SOGGA run on GaB2NP2 (space group P3m1) finished: hole effective mass (harmonic mean over directions) = 0.370 m_e, shear modulus (VRH average) = 131.5 GPa, aggregate Young's modulus Y (VRH) = 313.9 GPa, elastic constant C11 = 372.2 GPa, elastic constant C12 = 73.71 GPa
r2SCAN+D3(BJ) run on monochlorogermane (space group Cmc2_1, orthorhombic) (remark: doubtful) finished: hole effective mass (harmonic mean over directions) = 1.422 m_e
r2SCAN run on cubic perovskite potassium zinc trifluoride (remark: doubtful) finished: hole effective mass (harmonic mean over directions) = 1.137 m_e
BLYP run on Sn2MgO3 (space group Pmn2_1, orthorhombic), biaxially strained by +1% in the (001) plane finished: hole effective mass (harmonic mean over directions) = 0.651 m_e
r2SCAN+D3(BJ)-ATM run on C4H2N4S4 (space group C2/c) (remark: doubtful) finished: hole effective mass (harmonic mean over directions) = 3.322 m_e
r2SCAN run on AgGaO2 (space group Pna21), +1% biaxial strain in the (100) plane, other dimensions held (remark: doubtful) finished: hole effective mass (harmonic mean over directions) = 4.883 m_e
PBEsol run on 33R-carborundum (space group R3m, rhombohedral), biaxially strained by -1.2% in the (10-10) plane finished: hole effective mass (harmonic mean over directions) = 0.598 m_e, total energy per atom referenced to zero strain = 5.255 meV/atom, mean in-plane normal stress in the tension-positive convention = -6.825 GPa [experimental value: unstrained SiC (4H, P63mc): hole mass = 1 m_e (300 K)]
r2SCAN+D3(BJ) run on TiN2O6F2 (space group P-3m1, trigonal) (remark: doubtful) finished: hole effective mass (harmonic mean over directions) = 2.137 m_e
LDA run on C4H6 (space group C2/m), -2.25% biaxial strain in the (001) plane (remark: doubtful) finished: hole effective mass (harmonic mean over directions) = 0.839 m_e
LDA run on Rb2Pt3S4 (space group Fmmm, orthorhombic) finished: hole effective mass (harmonic mean over directions) = 0.966 m_e
PBEsol run on LiSn2Cl5 (space group P1, triclinic), under biaxial strain of +3% in the (001) plane, other dimensions fixed finished: hole effective mass (harmonic mean over directions) = 1.213 m_e, total energy per atom referenced to zero strain = 3.255 meV/atom, mean in-plane normal stress in the tension-positive convention = 0.688 GPa
r2SCAN run on hafnium germanate (space group I-4m2, tetragonal) finished: hole effective mass (harmonic mean over directions) = 3.525 m_e, shear modulus (VRH average) = 64.56 GPa, aggregate Young's modulus Y (VRH) = 174.4 GPa, elastic constant C11 = 336.4 GPa, elastic constant C12 = 110.6 GPa
r2SCAN run on LiBa4Nb3O12 (space group Im-3m, cubic) (remark: doubtful) finished: hole effective mass (harmonic mean over directions) = 1.674 m_e
r2SCAN+D3(BJ) run on C5As4 (space group R3c, rhombohedral) finished: hole effective mass (harmonic mean over directions) = 1.033 m_e
r2SCAN run on ScCuHf2N4 (space group Cmcm) finished: hole effective mass (harmonic mean over directions) = 0.984 m_e
PBEsol run on CsAg2AuS2 (space group C2/c, monoclinic), in the unit cell of RbAg2AuS2 finished: hole effective mass (harmonic mean over directions) = 0.445 m_e
vdW-DF3-opt1 run on C14H14Cl2HgN2O (space group P-1, triclinic), 3 GPa finished: hole effective mass (harmonic mean over directions) = 3.828 m_e
r2SCAN run on wurtzite magnesium telluride finished: hole effective mass (harmonic mean over directions) = 0.507 m_e
vdW-DF-cx run on PoAsBr (space group P3m1, trigonal) (remark: doubtful: the gap is so narrow that the bands may be inverted) finished: hole effective mass (harmonic mean over directions) = 0.189 m_e
r2SCAN run on Li2BeSiTe4 (space group P1, triclinic), biaxially strained by +4.5% in the (001) plane (remark: doubtful) finished: hole effective mass (harmonic mean over directions) = 0.709 m_e
MS-B86bl run on C10H9BrN2O (space group P-1, triclinic) finished: hole effective mass (harmonic mean over directions) = 4.964 m_e
TASK run on NaLiZnS2 (space group P3m1, trigonal), biaxially strained by -0.75% in the (0001) plane finished: hole effective mass (harmonic mean over directions) = 0.959 m_e
r2SCAN run on Ba2LaSbO6 (space group Fm-3m) (remark: doubtful) finished: hole effective mass (harmonic mean over directions) = 1.714 m_e
r2SCAN run on spinel zinc gallium oxide (space group Fd-3m, cubic), under biaxial strain of +1.5% in the (001) plane, other dimensions fixed (remark: doubtful) finished: hole effective mass (harmonic mean over directions) = 1.619 m_e